Compound	Method	Remark	n-SBH [eV]	p-SBH [eV]
single-layer WS2 on a Ta (111) electrode	r2SCAN+rVV10 with HSE06 band edges	this method failed a lab check: a barrier's change between two contacts, against spectra	0.631	1.43
Ti2GaN (0001) (P6_3/mmc)/GdScO3 (100) (Pnma) interface	r2SCAN+rVV10 with HSE06 band edges	this method failed a lab check: a barrier's change between two metals on one substrate; 4f levels left out	1.39	4.89